Pd9Ge2Si2Te4 (Cm, #8) by OFR2 -> net moment 0.00 μB per atom
Cs3TlNi2Te3S (P21, #4) by r2SCAN meta-GGA -> net moment 0.00 μB per atom
ordered Ga0.5Al1.5O3 (Ia-3, #206) by HSE06 hybrid DFT -> net moment 0.00 μB per atom
ScTi5NbN7 (R-3m) by DFT (PBEsol) -> net moment 0.00 μB per atom
Y3Ni2Si2I (P63/mmc, #194) by r2SCAN meta-GGA -> net moment 0.00 μB per atom
YMg3BeB15 (Pm, #6) by r2SCAN meta-GGA -> net moment 0.00 μB per atom
ordered Ga0.75Al0.25N (Amm2, #38) by HSE06 hybrid DFT -> net moment 0.00 μB per atom
Gd2TiO5 (C2/c, #15) by HSE06 hybrid DFT -> net moment 0.00 μB per atom
Tl3BaV5O15 (P-1, #2) by r2SCAN+rVV10 -> net moment 0.00 μB per atom
MgRuSi (P4/nmm) by r2SCAN meta-GGA -> net moment 0.00 μB per atom
LiNb2O3(OH) (P21/m, #11) by r2SCAN meta-GGA -> net moment 0.00 μB per atom
Ti3Ru5B2 (P4/mbm, #127) by r2SCAN meta-GGA -> net moment 0.00 μB per atom
Pt3In5 (C2/m) by r2SCAN meta-GGA -> net moment 0.00 μB per atom
half-Heusler TiCoSb (F-43m) by r2SCAN+rVV10 -> net moment 0.00 μB per atom
Cs10Mg7Zn3As10 (C222, #21) by r2SCAN meta-GGA -> net moment 0.00 μB per atom
Mg2BeZn3P4 (P-3m1) by r2SCAN meta-GGA -> net moment 0.00 μB per atom
Ca3V2O8 (C2/m, #12) by r2SCAN meta-GGA -> net moment 0.00 μB per atom
HfGeTe4 (Cmc21, #36) by r2SCAN+D4 -> net moment 0.00 μB per atom
AlTa2O6 (Cmmm, #65) by r2SCAN meta-GGA -> net moment 0.03 μB per atom
Cu3Ga3Te4Se2 (C2) by r2SCAN+rVV10 -> net moment 0.00 μB per atom
K2CaSnO4 (P2/c, #13) by HSE06 hybrid DFT -> net moment 0.00 μB per atom
Li2Pb3Cl8 (C2/m, #12) by HSEsol -> net moment 0.00 μB per atom
Ni7Sc2O10 (P-1) by r2SCAN+U -> net moment 0.00 μB per atom
Ca4(CN2)N2 (P2/m, #10) by HSE06 hybrid DFT -> net moment 0.00 μB per atom
SeO2 (Pbcm, #57) by r2SCAN+rVV10 -> net moment 0.00 μB per atom
Ta2Nb3C4 (C2/m, #12) by r2SCAN meta-GGA -> net moment 0.00 μB per atom
Be4ThN4 (Cmmm, #65) by r2SCAN meta-GGA -> net moment 0.00 μB per atom
ordered ScAs0.5P0.5 (Fd-3m, #227) by r2SCAN meta-GGA -> net moment 0.00 μB per atom
YNi4In (F-43m) by r2SCAN meta-GGA -> net moment 0.00 μB per atom
CsCa2Cu9As5 (P-6m2, #187) by r2SCAN meta-GGA -> net moment 0.00 μB per atom
Ca4Ni3O10 (Pbca, #61) by r2SCAN meta-GGA -> net moment 0.00 μB per atom
Au4SnS2F4 (P4/mnc, #128) by r2SCAN+rVV10 -> net moment 0.00 μB per atom